{"formula": "Pt2InAs", "sg": "Pmn21", "xc": "DFT (PBEsol)", "density of states within about 0.2 eV of the Fermi level [states/eV per atom]": 0.296}
{"formula": "rock salt TaC", "sg": "Fm-3m", "xc": "r2SCAN meta-GGA", "density of states within about 0.2 eV of the Fermi level [states/eV per atom]": 0.308, "mean Fermi velocity [10⁵ m/s]": 9.864}
{"formula": "Ti2CuAl", "sg": "Pmmm", "case": "(110) surface, 4.6 Å film", "xc": "DFT-LDA", "density of states within about 0.2 eV of the Fermi level [states/eV per atom]": 1.387}
{"formula": "ordered Hf0.5Ti0.5Si", "case": "(010)-oriented film, about 10 Å thick, orientation given in the ordered crystal's axes, with zirconium in place of the outermost hafnium", "xc": "RPBE", "density of states within about 0.2 eV of the Fermi level [states/eV per atom]": 0.608, "spin polarisation near the Fermi level [%]": -7.29, "largest spin moment on one atom [μB]": 0.459}